DFT results

Compound, Space group, System, Theory, Remark, Result
bare rhodium (111) substrate, -, "band of the bend of SiH bonded to three Rh (2 modes per cell) at the reacting site after the step SiH2Cl* → SiH2* + Cl* (earlier: SiH2Cl2 dissociates at its bond to Cl), cell area 1.0 nm²", r2SCAN+rVV10, such values missed their lab check in r2SCAN+rVV10; the product may have lower forms, min. harmonic freq. in the band 488 1/cm; upper end of the band's harmonic frequency range 504 1/cm
CH2CH(CH2)NC(CH2)NC(CH2)CH2* → CH2C(CH2)NC(CH2)N* + CH2CHCH2* on the Ni/Si-terminated NiSi(010) surface (b < a < c), -, -, rev-vdW-DF2, this method missed its lab check, barrier height from the adsorbed reactant to the transition state 0.96 eV
the reaction Al(N(CH3)2)2(acac)* → Al(N(CH3)2)(acac)* + N(CH3)2* on Al-terminated Ni2Al3(10-11), -, acac: acetylacetonate, rev-vdW-DF2, this method missed its lab check, "barrier height from the adsorbed reactant to the transition state 0.52 eV; Ea,app (from the gas-phase reactant) -3.03 eV"
4H-carborundum, #186, "magnesium on the silicon site adjacent to antisite silicon on the carbon sublattice (MgSi–SiC), C(k) and Si(k) sites, spin moment 1 μB in the +1 charge state and 0 μB in the 0 charge state, with the +1 state in a metastable geometry", DFT (r2SCAN), one charge is never the lowest (negative U); such values missed their lab check, "relaxation energy in charge state +1, from the equilibrium geometry of charge state 0 0.18 eV; Huang–Rhys factor S for relaxation in charge state +1 from the geometry of charge state 0 3.0; energy of the effective phonon mode at charge +1, 1D configuration coordinate for the +1/0 transition 41 meV; relaxation energy in charge state 0, from the equilibrium geometry of charge state +1 0.21 eV; Huang–Rhys factor S for relaxation in charge state 0 from the geometry of charge state +1 3.4; energy of the effective phonon mode at charge 0, 1D configuration coordinate for the +1/0 transition 46 meV"
wurtzite ZnO co-doped with Na (16.7% of cation sites) and Ga (16.7% of cation sites), -, "zero stress, single Zn32Na8Ga8O48 SQS, lowest-energy unconstrained switching path found, 48 f.u. reversed", DFT (PBEsol), not checked against measurements, polarization switching barrier 40.4 meV per formula unit
aqueous Ta-O scission with HF2⁻ as the etching species (TaO(OH)2-OTaO(OH)2 cluster for Ta2O5), -, "no extra explicit H2O, [etchant] = 1 M, pathway where the new group coordinates to the metal first", ωB97M-V/SMD//B3LYP-D4, "this method missed its lab check; includes the metal's uptake of water; the metal may hold too few waters; with so few waters the separated reactants lie too high, so the etchant seems too reactive; forms with a further bridge, which can be much lower, were left out", "ΔGRC relative to isolated reactants (T = 25 °C) 0.5 kJ mol⁻¹; free energy of TS1 (Ta–F formation with H transfer) relative to the isolated reactants at 25 °C 9.9 kJ mol⁻¹; relative Gibbs energy of intermediate 1 (bond intact, new group other than H2O on the metal center, 25 °C, separated reactants = 0) -50.5 kJ mol⁻¹; ΔG of the second intermediate vs. separated reactants (bond intact, new ligand other than H2O on the metal, 25 °C) -115.3 kJ mol⁻¹; Gibbs free energy of the product complex relative to the separated reactants at 25 °C -64.3 kJ mol⁻¹"
ordered Hf0.5Zr0.5O2, #7, "magnesium on the hafnium site adjacent to an interstitial hydrogen atom (Mg_Hf–H_i), N↑ − N↓ equivalent to 0 μB at q = +1 and 1 μB at q = 0", hybrid DFT (HSE06), one charge is never the lowest (negative U); one vibration describes it poorly; such values missed their lab check, "energy of the effective phonon mode at charge +1, 1D configuration coordinate for the +1/0 transition 76 meV; energy of the effective phonon mode at charge 0, 1D configuration coordinate for the +1/0 transition 34 meV"
reaction Ti(N(CH3)2)2Cl2* + H* → Ti(N(CH3)2)2Cl* + HCl* on Si/Ti-terminated Ti5Si3(0001), -, -, rev-vdW-DF2, this method puts whole depositions too far uphill; the program warned about an electronic state, "surface reaction energy ΔE, each adsorbate in its own cell 2.30 eV"
alpha-Al2O3, R-3c, "Hf on Al's site next to a vacancy of O, charge 0, spin 1/2, about C1 symmetry, nucleus: O with 4 Al at 1.86 to 2.02 Å, 3.01 Å from the atom with the most spin", hybrid DFT (HSE06), -, isotropic ¹⁷O hyperfine constant A_iso -30.6 MHz; ¹⁷O dipolar hyperfine coupling T (A∥ = a_iso + 2T) -3.78 MHz; e²qQ/h for ¹⁷O 2.60 MHz; ηQ 0.36; integrated spin magnetization in the atom's Voronoi volume 0.029 electrons; local s-channel spin population (PAW-sphere projection) 0.003 electrons
aqueous-phase [Ce(HO2)(O2)(H2O)5]+, -, "roughly capped square antiprismatic, singlet, ligand bound by 3 O and 1 OH, protonated at coordinated O; ligand, in any protonation state: peroxide", B3LYP-D4/C-PCM with no outer waters, -, internuclear distance between the most positively charged H and the O bonded to it 0.971 Å; E_ZPE 366.6 kJ mol⁻¹; CN_Ce 9
amorphous In-Ga-Zn oxide (In:Ga:Zn = 4:1:1), -, "Zn atom (neighbours O at 1.97, 2.09, 2.12 and 2.21 Å; H at 1.64 Å; nearest metal In at 2.79 Å; 1.64 Å from the defect) at interstitial H (charge -1; as H on metal; nearest metals Zn at 1.6 Å, In at 1.9 Å, Ga at 2.8 Å, In at 2.9 Å and Ga at 3.0 Å)", HSE06 ΔSCF on r2SCAN geometries, "not checked against measurements; a learned potential made the glass; usually not the lowest form at this charge; includes a lasting rearrangement of the glass; without the cell's charged background, about 0.2 eV higher per unit of positive charge", Zn 2p core-level shift (CLS) from the mean Zn binding energy in the pristine film 0.27 eV
amorphous In-Zn mixed oxide with a molar In-to-Zn ratio of 2:1, -, "O atom (bonded to 3 In and 1 Zn; 3.17 Å from the defect) at an O vacancy holding one H (charge +1; as H on metal; the missing O was bonded to 3 In; nearest metals In at 2.0 Å, In at 2.3 Å, In at 2.4 Å, In at 3.1 Å and In at 3.2 Å)", DFT (r2SCAN), such values missed their lab check; a learned potential made the glass; the structure isn't a minimum in HSE06, electric quadrupole coupling constant C_Q of the O-17 nucleus -2.17 MHz; asymmetry parameter η of the electric field gradient tensor 0.41